DFT results

| Formula | Space group | Theory | θ_D from elastic constants [K] |
|---|---|---|---|
| Ca6Si2SO | C2/m, No. 12 | MACE-MPA-0+D3(BJ) (machine-learned potential) | 369.0 |
| ZrO2 | Pbcn, No. 60 | HSE | 523.3 |
| TiV2MoSi2 | Pm, No. 6 | GGA-PBEsol | 424.7 |
| CsK2Br3 | Immm, No. 71 | GGA-PBEsol | 143.5 |
| Mg3Hf2TiPd6 | Cmmm, No. 65 | MACE-MPA-0 (machine-learned potential) | 232.0 |
| Sc5ZrSb6 | C2/m, No. 12 | GGA-PBEsol | 296.8 |
| ordered In0.5Al0.5Te | R3m, No. 160 | GGA-PBEsol | 216.9 |
| Rb2MgCl2I2 | I4/mmm, No. 139 | GGA-PBEsol | 152.6 |